compound	symmetry	system	method	vacuum work function [eV]
SnTaS2	R-3m	(0001) surface	DFT-PBEsol	5.9
WSi (210) surface	P213, No. 198	-	DFT (r2SCAN)	4.6